Crystal & Space group & Theory & Remark & Mixing energy relative to Zr4AgIn and Zr4AuIn in the Cmmm structure [meV/atom] \\
\hline
Zr8AgAuIn2 & C2/m & optB88-vdW & doubtful: it includes the strain energy of another functional's geometry & 0.278 \\